Calculated properties

1. Ca5Ni2O9 in P321: r²SCAN+U+rVV10 net magnetization 0.00 μ_B/atom
2. Li47MoO23N in Pm, #6: r2SCAN net magnetization 0.00 μ_B/atom
3. AgAuV2O6 in Cmcm, #63: r²SCAN+U calculated electronic band gap 1.68 eV
4. Y5TaWO12 in P-1, #2: r2SCAN calculated density 6.54 g/cc, energy above the convex hull of competing phases 44 meV per atom, E_coh per atom 7.22 eV/atom